We ran PBEsol on r2SCAN geometries on an additional antimony atom in the amorphous Ti$_{42}$C$_{17}$N$_{41}$ matrix (relaxed from the largest voids, mean over sites) (remark: the same calculation in r2SCAN missed its lab check; a learned potential made the glass; an estimate, as the glass settled further at some sites; some hops end in hardly any well; single hops understate the barrier to diffusion) and found that its E$_{sol}$ at the saddle point of the easiest hop, referenced to bulk Sb is 2.88 eV.
We ran RPBE on r2SCAN geometries on an additional zirconium atom in the amorphous NbN matrix (relaxed from the largest voids, mean over sites) (remark: the same calculation in r2SCAN missed its lab check; a learned potential made the glass; an estimate, as the glass settled further at some sites; other atoms move most in some hops; single hops understate the barrier to diffusion) and found that its E$_{sol}$ at the saddle point of the easiest hop, referenced to bulk Zr is 1.16 eV.
We ran r²SCAN on an additional vanadium atom in the amorphous Ru$_{50}$Ti$_{50}$ matrix (relaxed from the largest voids, mean over sites) (remark: not checked against measurements; a learned potential made the glass; other atoms move most in some hops) and found that its E$_{sol}$ at the saddle point of the easiest hop, referenced to bulk V is 1.31 eV.
When an additional magnesium atom in the amorphous Ta$_{36}$Si$_{14}$N$_{50}$ matrix (relaxed from the largest voids, mean over sites) is calculated with PBEsol on r2SCAN geometries (remark: the same calculation in r2SCAN missed its lab check; a learned potential made the glass; some hops end in hardly any well; the glass settled further at some sites; an estimate, as the glass settled further at some sites; single hops understate the barrier to diffusion), the E$_{sol}$ at the saddle point of the easiest hop, referenced to bulk Mg is 1.15 eV.
When an extra Na atom in amorphous Ru70Ta30 (relaxed from the largest voids, mean over sites) is calculated with r²SCAN (remark: not checked against measurements; a learned potential made the glass; some hops end in hardly any well; a lower path may be missing), the E$_{sol}$ at the saddle point of the easiest hop, referenced to bulk Na is 4.43 eV.
We ran r²SCAN on an extra La atom in amorphous Ti35Al15N50 (relaxed from the largest voids, mean over sites) (remark: this method missed its lab check; a learned potential made the glass; an estimate, as the glass settled further at some sites; single hops understate the barrier to diffusion) and found that its E$_{sol}$ at the saddle point of the easiest hop, referenced to bulk La is 1.89 eV.
We ran r²SCAN on an extra Zr atom in amorphous Ru80P20 (relaxed from the largest voids, mean over sites) (remark: not checked against measurements; a learned potential made the glass; other atoms move most in some hops) and found that its E$_{sol}$ at the saddle point of the easiest hop, referenced to bulk Zr is 1.19 eV.
When an additional yttrium atom in the amorphous W$_{36}$Si$_{14}$N$_{50}$ matrix (relaxed from the largest voids, mean over sites) is calculated with RPBE on r2SCAN geometries (remark: the same calculation in r2SCAN missed its lab check; a learned potential made the glass; some hops don't start from their lowest state; an estimate, as the glass settled further at some sites; single hops understate the barrier to diffusion), the E$_{sol}$ at the saddle point of the easiest hop, referenced to bulk Y is -0.73 eV.
When an additional bismuth atom in the amorphous Ru$_{72}$B$_{28}$ matrix (relaxed from the largest voids, mean over sites) is calculated with PBEsol on r2SCAN geometries (remark: not checked against measurements; a learned potential made the glass; some hops end in hardly any well), the E$_{sol}$ at the saddle point of the easiest hop, referenced to bulk Bi is 4.87 eV.
When an additional phosphorus atom in the amorphous Ta$_{36}$Si$_{14}$N$_{50}$ matrix (relaxed from the largest voids, mean over sites) is calculated with r²SCAN (remark: this method missed its lab check; a learned potential made the glass; the glass settled further at some sites; an estimate, as the glass settled further at some sites; single hops understate the barrier to diffusion), the E$_{sol}$ at the saddle point of the easiest hop, referenced to bulk P is 1.68 eV.
When an extra Sb atom in amorphous NbN (relaxed from the largest voids, mean over sites) is calculated with r²SCAN (remark: this method missed its lab check; a learned potential made the glass; other atoms move most in some hops; an estimate, as the glass settled further at some sites; the glass settled further at some sites; single hops understate the barrier to diffusion), the E$_{sol}$ at the saddle point of the easiest hop, referenced to bulk Sb is 4.11 eV.
When an additional tungsten atom in the amorphous W$_{36}$Si$_{14}$N$_{50}$ matrix (relaxed from the largest voids, mean over sites) is calculated with PBEsol on r2SCAN geometries (remark: the same calculation in r2SCAN missed its lab check; a learned potential made the glass; an estimate, as the glass settled further at some sites; other atoms move most in some hops; single hops understate the barrier to diffusion), the E$_{sol}$ at the saddle point of the easiest hop, referenced to bulk W is 2.21 eV.
When an additional indium atom in the amorphous Ru$_{72}$B$_{28}$ matrix (relaxed from the largest voids, mean over sites) is calculated with r²SCAN (remark: not checked against measurements; a learned potential made the glass; other atoms move most in some hops), the E$_{sol}$ at the saddle point of the easiest hop, referenced to bulk In is 3.60 eV.